Calculated properties

AgIn5S4Se4 (P-42m), neutral In vacancy (next to 4 S), 28-atom cell | HSE (remark: doubtful: the run may have ended in a false, metastable or unconverged electronic or spin state) | calculated widest gap near the Fermi level 1.135 eV | net spin moment of the cell 1 μB | largest spin moment on one atom 0.196 μB
Ba2CdAsBi(110) (Cmc2_1, No. 36), 9.1 Å thick film | r2SCAN+D3(BJ)-ATM+SOC (remark: doubtful: it includes the strain energy of another functional's geometry) | surface energy 0.7 J/m²